Computed values

At the rev-vdW-DF2 level, HfTe (R-3m, no. 166) shows a formation energy per atom of -0.3 eV per atom.
At the r2SCAN level, NbVSb4 (Cm, no. 8) shows a formation energy per atom of -0.2 eV per atom.
At the r2SCAN level, Sc3AlCrN5 (P2/c) shows a formation energy per atom of -1.7 eV per atom.
According to r2SCAN, TaCo2B4 (Immm, no. 71) has a volumetric mass density of 9.72 g/cm3, a decomposition energy ΔEd (compound minus competing phases) of 13 meV per atom, a cohesive energy (E_coh) of 6.47 eV per atom and a DOS at EF of 0.24 per eV per atom.
At the HSE06 level, CoGeS3 (P42/mnm, no. 136) shows a calculated minimum direct band gap of 3.02 eV.
According to r²SCAN+rVV10, the (110) Bi2Sn3Te3 surface (Pm-3m, no. 221) has an E_surf of 0.5 J/m^2.
According to r2SCAN, La3Hf4N3 (P-3, no. 147) has a magnetization M of 0.1 μ_B/atom.
At the r2SCAN level, Sr3Sc3Sb4 (P4/m, no. 83) shows a volumetric mass density of 4.72 g/cm3, a decomposition energy ΔEd (compound minus competing phases) of 111 meV per atom and a cohesive energy (E_coh) of 3.79 eV per atom.